Computed values

| formula | system | theory | shortest C-Rh distance (adsorbate C, surface Rh) [Å] | longest Rh–C bond in the adsorbed species [Å] | largest C-C bond length inside the adsorbate [Å] |
|---|---|---|---|---|---|
| Rh(CH₂CHCH₂)₃ adsorbed on Rh(111) already carrying 5.1 H adatoms per square nanometre | slab area 1.57 × 10⁻¹⁴ cm² per cell | rev-vdW-DF2 | 2.18 | 2.45 | 1.46 |